Computed values

wurtzite-derived zinc silicon nitride by mBJ (remark: doubtful) => hole mass (harmonic mean over directions) 1.443 m_e
Ni₆InAs in No. 123 by GGA-PBE => volume 12 Å³ per atom